First-principles data

Q: What does LC-ωPBE-D3(BJ)/SMD//B3LYP-D4 give for the aqueous cleavage of the Si-N bond of Si(NHSiH3)(NH2)2-NHSiH3 (a cluster model of silicon nitride) by HF with HCl (3 further explicit waters, etchant at 1 mol/L, its parts already together, associative path) (remark: this method missed its lab check; the change with temperature is unreliable; probably overstates the barrier, as another protonated group would leave first; ωB97M-V's Si-N barriers are far below those from measured etch rates)?
A: The lg(k/s⁻¹) per bond from Eyring theory at 80 °C and c(preassociated etchant) = 1 mol/L is 5.7.

Q: What does HISS + one-dimensional multiphonon theory with HSE06 coupling give for the S_{O}–Sn_{Si} pair in quartz (SiO2) in P3221, No. 154 (overall spin moment 1 μB when the defect charge is +1, 0 μB when it is 0) (remark: depends on where the coupling is taken; such values missed their lab check badly, and real capture can be far faster)?
A: The direct multiphonon-emission cross section for valence-band hole capture at room temperature, q = 0 is 1.1e-16 cm².

Task: estimate the PBEsol on r²SCAN geometries result for an extra Ge atom in amorphous ZrO2 (mean over cells' lowest sites) (remark: not checked against measurements; a learned potential made the glass).
Answer: (+4/+2) CTL above the VBM 1.93 eV

Q: What does r2SCAN give for the F-43m AlP host with germanium incorporated at 1.56% of the phosphorus lattice positions (3.8×10²⁰ cm⁻³) (periodic dopant array, charge state q = 0, cell fixed to the undoped r2SCAN lattice, local symmetry 3m, no SOC) (remark: not checked against measurements; another form is close in energy, and other methods may prefer it; the valence band edge is ill-defined)?
A: The computed mean energy of the lowest minority-spin Ge p level in the gap (above the valence band edge) is 0.10 eV, the computed bottom of the lowest minority-spin Ge p level in the gap (above the valence band edge) is 0.00 eV, the computed top of the lowest minority-spin Ge p level in the gap (above the valence band edge) is 0.28 eV, the filling of the lowest minority-spin Ge p level in the gap is 100 % and the share on Ge of the lowest minority-spin Ge p level in the gap is 28 %.